We ran optB88-vdW on cubic Co3Fe [Pm-3m, cubic] (remark: doubtful) and found that its mean Fermi velocity ⟨v_F⟩ is 3.000 10⁵ m/s.

We ran PBE on AgCuBr2 [R3m] (+2.25% uniaxial strain along [0001]) and found that its computed direct gap E_g,dir is 0.350 eV.

We ran GFN1-xTB (tight binding) on wurtzite InP [P6_3mc, hexagonal] (+2.25% shear strain between [11-20] and [1-100]) and found that its total energy per atom referenced to zero strain is 1.092 meV atom⁻¹ and its σ_shear is 0.585 GPa.

When Al [Fm-3m] is calculated with CHGNet 0.3.0 (machine-learned potential), the G_Hill is 9.46 GPa, the Young's modulus (Voigt–Reuss–Hill average) is 26.75 GPa, the elastic stiffness c11 is 60.98 GPa, the elastic stiffness c12 is 46.80 GPa, the elastic stiffness c44 is 11.48 GPa and the isotropic Poisson ratio (VRH) is 0.413. Measurements on it find a shear modulus of 24.5 GPa (annealed), a Young's modulus of 70 GPa (bulk), a C11 of 108.2 GPa (fcc), a C12 of 60.41 GPa (single crystal, 298 K), a C44 of 28.5 GPa (single crystal, 293 K, ultrasonic) and a Poisson's ratio of 0.34 (pure, soft).